With ωB97X-D3(BJ), we obtain for the gas-phase protolysis MoCp2Cl2 + N2H4 → Mo(NH2NH)Cp2Cl + HCl a Mo-N distance (new bond in the first product) of 2.00 Å, a Mo-N Mayer bond order (new bond in the first product) of 1.04, a Hirshfeld charge on the Mo in the first product of 0.54 e, a H-Cl distance (new bond in the second product) of 1.28 Å and a H-Cl Mayer bond order (new bond in the second product) of 0.99.